Simulation summary

Crystal, Space group, Case, Theory, Remark, Result
TaMoS4, P-3m1, "neutral S vacancy (site 1 of 4), 36-atom cell", PBE+D3(BJ), -, mean outward relaxation of the nearest neighbours around the defect 0.164 angstrom; largest displacement of a host atom 0.371 angstrom
rhombohedral In5N2As3(11-20), R3m, 4.0 Å film, r2SCAN, doubtful: it includes the strain energy of another functional's geometry, surface energy 0.33 J/m²
RuNiGeSi, P21, -, PBEsol, -, shortest interatomic distance 2.389 angstrom
monoclinic iridium nickel silicide (Ir2NiSi6), C2/m, -, r2SCAN, -, density of states within about 0.4 eV of the Fermi energy 0.241 states/eV per atom
Mo4SSe3Te4, Pm, "neutral Se vacancy (site 3 of 3), 24-atom cell, from the pure elements", LDA, -, energy of formation 3.46 eV
TiPtSe3Te, -, "P_Te in a sheet, 1 in 6", PBE, doubtful: it includes the strain energy of another functional's geometry, substitutional energy 0.72 eV
CuPt-ordered InGaAs2, R3m, "Mg_In, 1 in 7", MACE-MPA-0 (machine-learned potential), -, substitutional energy -0.54 eV
NbWSi4, C2/m, "neutral W-on-Nb antisite, 36-atom cell", optB88-vdW, -, density of states within about 0.4 eV of the Fermi energy 0.259 states/eV per atom
monoclinic Sn3Ge2SiN8, Pm, "neutral Sn_Ge (site 2 of 2), 28-atom cell", r2SCAN, -, calculated widest band gap in the vicinity of the Fermi level 1.379 eV; calculated E_LUMO − E_HOMO 1.379 eV
Si2GeC, P63mc, "N substituting for C, 1 in 8", r2SCAN, -, density of states within about 0.4 eV of the Fermi energy 0.160 states/eV per atom
trigonal indium aluminum nitride (In3AlN4), P3m1, "(11-20) face, 3.4 Å film", PBEsol, -, surface energy 1.20 J/m²
NiAuSn8, C222, -, PBEsol, -, calculated VBM–CBM gap 0.00 eV
tetragonal scandium nickel nitride (ScNi4N5), P4/mmm, -, PBEsol, -, density of states within about 0.4 eV of the Fermi energy 0.948 states/eV per atom; spin polarization near EF -1.84 %; max. atomic spin moment ms 0.115 μB
trigonal Cu2Sb2Se5, P-3m1, -, PBE+D3(BJ), -, density of states within about 0.2 eV of the Fermi energy 0.617 states/eV per atom
monoclinic hafnium zirconium sulfide (HfZrS4), C2/m, "2D slab, 3 layers", LDA, -, CBM depth below vacuum 5.63 eV
orthorhombic tungsten molybdenum selenide (WMoSe4), Pmma, "2D slab, 2 layers", HSE06@PBE, -, CBM depth below vacuum 3.52 eV
B2 CoSi, -, -, PBEsol, -, magnetic moment 0.24 Bohr magnetons per atom
monoclinic scandium indium nitride (ScInN2), C2/m, -, MACE-MPA-0 (machine-learned potential), -, lowest Γ-point phonon frequency excluding acoustic modes (imaginary reported as negative) 93.12 cm⁻¹
tetragonal cobalt zirconium silicide (Co2ZrSi2), I4/mmm, -, PBE, -, density of states within about 0.2 eV of the Fermi energy 0.508 states/eV per atom
rock-salt PbSe, Fm-3m, "neutral Pb vacancy, 32-atom cell", PBE, doubtful, total spin moment ms of the cell 0.326 μB; max. atomic spin moment ms 0.020 μB
orthorhombic WO2Cl2, Pmc21, "2D slab, 1 layer", HSE06@PBE, -, IP 9.00 eV
rhombohedral CsBe2BO3F2, R32, "neutral Be_i, 36-atom cell, from the pure elements", PBEsol, -, energy of formation 3.30 eV
monoclinic barium sodium copper oxide (BaNaCuO2), C2/c, -, MACE-MPA-0 (machine-learned potential), -, cell volume per atom 17.9 Å3/atom
tetragonal Zn2SO(110), P4/mmm, 7.1 Å film, PBE, doubtful: it includes the strain energy of another functional's geometry, surface energy -0.19 J/m²
orthorhombic titanium nickel silicide (TiNiSi2), Pmn21, -, r²SCAN+rVV10, -, density of states within about 0.2 eV of the Fermi energy 0.317 states/eV per atom
hexagonal tantalum tungsten nitride (Ta3WN4), P-6m2, "Bi_Ta (site 2 of 2), 1 in 12", r2SCAN, -, cell parameter a 2.947 angstrom; length of lattice vector c 11.70 angstrom; avg. dopant–NN distance (6 neighbors) 2.448 angstrom; relative variation of the volume per atom 3.004 %
GaBSb2, P3m1, "(11-20) surface, 7.9 Å film", PET-OMat-S (machine-learned potential), -, surface energy 0.36 J/m²
hexagonal AlVN2H, P-6m2, "neutral Vac_V, under +2% of biaxial strain in the (0001) plane (on the ordered crystal's own axes), 35-atom cell", PBEsol, -, mean outward relaxation of the nearest neighbours around the defect 0.359 angstrom; largest displacement of a host atom 0.477 angstrom
monoclinic aluminum chloride (AlCl3), C2/m, "neutral V_Cl (site 1 of 2), under -1.5% of biaxial strain in the (001) plane, 32-atom cell, Al-rich", PBE+D3(BJ), -, energy of formation 1.82 eV
tetragonal potassium nickel selenide (KNi2Se2), I4/mmm, "(100) face, 5.8 Å film", PBEsol, -, mean nearest-neighbor separation 2.473 angstrom; slab thickness d between the centres of the outermost atoms 4.367 angstrom; shortest interatomic distance 2.215 angstrom
monoclinic SnSiO4, P21, "neutral V_Si, 24-atom cell", PBE, -, mean outward relaxation of the nearest neighbours around the defect -0.225 angstrom; largest displacement of a host atom 0.768 angstrom
indium sulfide (InS), -, "P_S in a sheet, 25% P", r2SCAN, "doubtful: the moment doesn't fit the electron count, so bands are partly filled on this k-mesh", total spin moment ms of the cell 0.861 μB; max. atomic spin moment ms 0.233 μB